crystal & symmetry & method & result \\
\hline
monoclinic AgPd$_3$Sr$_6$ & P2$_1$/m, no. 11 & DFT-r2SCAN & states at the Fermi level per eV per atom of its element (Sr 4d) 0.48; states at the Fermi level per eV per atom of its element (Pd 4d) 0.066; states at the Fermi level per eV per atom of its element (Ag 4d) 0.020 \\
triclinic C$_{14}$H$_{15}$Cl$_2$HgN$_3$ & P$\bar{1}$, no. 2 & r2SCAN+rVV10 & volume 10.4 Å³/atom \\